## Ti$_4$TaC$_2$N$_3$ (R$\bar{3}$m), ion: Cu, by: interstitial, directions: 1
a learned potential (on structures that it relaxed and DFT didn't) results
migration barrier for interstitial Cu, by a learned potential: 1.60 eV

## Ta3WC4 (I4/mmm), ion: Cu, by: interstitial
the learned potential PET-MAD (on structures that it relaxed and DFT didn't) results
migration barrier for interstitial Cu, by a learned potential: 2.25 eV